When Fe2Pt5Ni3 [P4/mmm] is calculated with EAM (force field) (remark: without LO-TO splitting), the highest Γ-point phonon frequency is 242 1/cm. We ran MACE-MPA-0 (machine-learned potential) on Ta₂Mo₅ [R3̄m, No. 166] (remark: without LO-TO splitting) and found that its highest Γ-point phonon frequency is 231 1/cm. We ran GGA-PBEsol on TaCuGe [Pnma] (remark: without LO-TO splitting) and found that its highest Γ-point phonon frequency is 280 1/cm. We ran GGA-PBEsol on Yb₅Si₃ [P6₃/mcm, No. 193] (remark: without LO-TO splitting) and found that its highest Γ-point phonon frequency is 257 1/cm.